compound	theory	remark	bond dissociation energy at 0 K [eV]
gas-phase dissociation TaF5(SMe2) → TaF5 + Me2S	r2SCAN-D4//ωB97X-D3(BJ)	not checked against measurements	0.99
unimolecular decomposition of HfHF(g) to HfH(g) and F(g)	r2SCAN-D4//ωB97X-D3(BJ)	not checked against measurements	6.91